First-principles data

Compound & System & Method & Remark & Result \\
\hline
H interstitial close to the Si(001)/Si$_{2}$N$_{2}$O interface & 0.5 Å from interface 1 into the Si, q = +1: bonded to 1 Si, q = -1: bonded to 1 Si & HSE06 hybrid DFT & one site in one model; a metastable level; includes a wider rearrangement of the stack; this method missed its lab check; includes rebonding & vertical level above valence band of Si (charge 0 to +1) 0.42 eV; relaxation energy after the vertical transition (charge 0 to +1) 0.63 eV; mass-weighted displacement ΔQ between the charge states (+1/0) 10.3 amu^½ Å \\
an O vacancy near the interface of SiO2 on Si(110) & 3.4 Å into the amorphous SiO2 from interface 2, at a site bonded to 2 Si & HSE06 hybrid DFT & one site in one model; a metastable level; the carrier is trapped on other atoms nearby; its rebonding leaves an atom further out short of a bond; this method missed its lab check & vertical level above valence band of Si (charge +1 to +2) 0.25 eV; relaxation energy after the vertical transition (charge +1 to +2) 0.17 eV; mass-weighted displacement ΔQ between the charge states (+2/+1) 2.8 amu^½ Å \\
vacant Si site near the boundary between Si$_{3}$N$_{4}$ and a Si(111) substrate & depth 7.0 Å in Si (interface 1), site coordinated by 4 Si & HSE06 hybrid DFT & one site in one model; one charge is only metastable; a nearby site is lower; a lower state of another sort isn't counted; not converged with the cell's size; this method missed its lab check & vertical level above valence band of Si (charge -1 to -2) 1.36 eV; relaxation energy after the vertical transition (charge -1 to -2) 0.17 eV; vertical level above valence band of Si (charge -2 to -1) 0.92 eV; relaxation energy after the vertical transition (charge -2 to -1) 0.27 eV; mass-weighted displacement ΔQ between the charge states (-1/-2) 2.9 amu^½ Å \\
V_Si near the interface of HfO$_{2}$ over SiO$_{2}$ on Si(110) & on the Si side, 4.4 Å from interface 1 (SiO$_{2}$ on the top (110) face of Si), site with 4 Si nearest neighbors & HSE06 hybrid DFT & one site in one model; one charge is only metastable; a nearby site is lower; a lower state of another sort isn't counted; this method missed its lab check & vertical level above valence band of Si (charge +2 to +1) 0.10 eV; relaxation energy after the vertical transition (charge +2 to +1) 0.26 eV; vertical level above valence band of Si (charge +1 to +2) -0.41 eV; relaxation energy after the vertical transition (charge +1 to +2) 0.26 eV; mass-weighted displacement ΔQ between the charge states (+2/+1) 2.6 amu^½ Å \\